amorphous Ta28.57O71.43, Br(i) center, ⟨…⟩ over sites
functional: HSE
remark: this method missed its lab check; a learned potential made the glass
E_vert(0→+1) referenced to the valence band maximum: 0.62 eV
vertical trap depth below the conduction band edge for q = 0 → +1: 4.29 eV
E_vert(0→-1) referenced to the valence band maximum: 3.77 eV
vertical trap depth below the conduction band edge for q = 0 → -1: 1.12 eV
E_vert(-1→0) referenced to the valence band maximum: 0.56 eV
vertical trap depth below the conduction band edge for q = -1 → 0: 4.32 eV